Crystal, Symmetry, Case, Method, Remark, E_f [eV]
orthorhombic Sr5Sn3, No. 69, "neutral Sn interstitial (Sn_i), 32-atom cell, Sn-rich", MACE-MPA-0 (machine-learned potential), -, 0.42
hexagonal Sc2HfZn6, No. 191, "neutral Sc antisite on the Zn site (Sc_Zn), 27-atom cell, from the pure elements", PBEsol, -, 1.29
tetragonal Ti2Ta5Nb, No. 139, "neutral Ta antisite on the Ti site (Ta_Ti), 32-atom cell, from the pure elements", PET-MAD-S 1.6 (machine-learned potential), -, -0.17
rhombohedral Zr2Mo2C3, No. 160, "neutral Mo monovacancy (V_Mo) (3-fold site), 28-atom cell, from the pure elements", r²SCAN, -, 2.56
HfZrMoRh, F-43m, "neutral Rh-on-Zr antisite, 32-atom cell, from the pure elements", MACE-MPA-0 (machine-learned potential), -, 1.18
monoclinic Sr4BiBr5, No. 12, "neutral Br monovacancy (V_Br) (site 3 of 3), 30-atom cell, from the pure elements", AM05, doubtful: it includes the strain energy of another functional's geometry, 4.98
triclinic SrPtAu11, No. 2, "neutral Au monovacancy (V_Au) (site 2 of 7), 26-atom cell, from the pure elements", HSE06, doubtful: it includes the strain energy of another functional's geometry, 0.96
triclinic Sr3PdGa3, No. 2, "neutral Ga monovacancy (V_Ga) (next to 2 Ga), 28-atom cell, from the pure elements", PBEsol, -, 1.07
monoclinic Bi2Sb2S3Te3, No. 12, "neutral S monovacancy (V_S) (6-fold site), 30-atom cell, from the pure elements", rev-vdW-DF2, -, 2.14
Y3Zr3TaN8, R-3m, "neutral Ta-on-Zr antisite, 30-atom cell, from the pure elements", r²SCAN, -, 1.67
monoclinic Si7C3Ge4, No. 8, "neutral Si monovacancy (V_Si) (site 7 of 7), 42-atom cell, from the pure elements", PET-MAD-S 1.6 (machine-learned potential), -, 0.90
trigonal NbTi2Si3C6, No. 156, "neutral Nb antisite on the Si site (Nb_Si) (site 1 of 3), 48-atom cell, from the pure elements", r²SCAN, -, 0.60
rhombohedral AsP3, No. 146, "neutral P monovacancy (V_P), 36-atom cell, As-rich", r²SCAN+rVV10, -, 1.99
monoclinic TiMo6Co, No. 12, "neutral Ti antisite on the Mo site (Ti_Mo) (next to 2 Co, 10 Mo and 2 Ti), 24-atom cell, from the pure elements", HSE06, doubtful: it includes the strain energy of another functional's geometry, -0.46
monoclinic Hg2Zn2S3Se, No. 8, "neutral Se antisite on the Hg site (Se_Hg) (next to 4 S), 32-atom cell, from the pure elements", PBEsol, -, 1.83
orthorhombic Pt2CuAl6, No. 71, "neutral Al antisite on the Cu site (Al_Cu), 36-atom cell, from the pure elements", r²SCAN, -, 0.73
orthorhombic Sr2ZnAsBi, No. 36, "neutral Bi monovacancy (V_Bi), 30-atom cell, from the pure elements", optB88-vdW, doubtful: it includes the strain energy of another functional's geometry, 2.30
tetragonal Fe3Co4Pt, No. 139, "neutral Co monovacancy (V_Co), 32-atom cell, from the pure elements", HSE06, doubtful: it includes the strain energy of another functional's geometry, 1.78
monoclinic FeCoAs4, No. 10, "neutral Co monovacancy (V_Co), 24-atom cell, from the pure elements", PBEsol, -, 2.43
rhombohedral SrLaAsS, No. 160, "neutral La monovacancy (V_La), 28-atom cell, from the pure elements", SevenNet-0+D3(BJ) (machine-learned potential), -, 5.75
monoclinic MgCd4Zn3S8, No. 6, "neutral S monovacancy (V_S) (site 5 of 8), 32-atom cell, from the pure elements", SOGGA, doubtful: it includes the strain energy of another functional's geometry, 2.69
tetragonal IrGaO4, No. 109, "neutral Ir monovacancy (V_Ir), 24-atom cell, from the pure elements", MACE-MPA-0 (machine-learned potential), -, 6.30
Zr4TaN4, I4/m, "neutral Ta vacancy, 36-atom cell, from the pure elements", LDA, doubtful: it includes the strain energy of another functional's geometry, 2.84
LaRh3Ga2, P6/mmm, "neutral Ga vacancy, 36-atom cell, from the pure elements", r²SCAN, -, 2.77